DFT results

TASK run on interstitial H near the interface of GeO2 on Ge(110), 7.7 Å into the Ge from interface 1, bonded to 2 Ge at charge +1, bonded to 1 Ge at charge -1 (remark: one site in one model; its depth differs with its charge; the same calculation in HSE06 missed its lab check) finished: transition level above valence band of Ge (+1/-1) = 0.27 eV
r²SCAN run on vacant Ge site near the boundary between HfO2 and a Ge(001) substrate, HfO2/Ge(001) interface 1 at the upper face of the Ge, 4.7 Å deep in Ge, site with Ge coordination number 4 (remark: one site in one model; one charge is only metastable; the same calculation in HSE06 missed its lab check) finished: transition level above valence band of Ge (+2/+1) = -0.51 eV, transition level above valence band of Ge (+1/0) = -0.42 eV